DFT results

compound, system, functional, Be-O-P angle [deg]
ZB InP, "Be_{In}-O_{P} associate, charge +2, Cs symmetry, atom: the defect's O, with 1 Be and 1 P as neighbours", r2SCAN, 133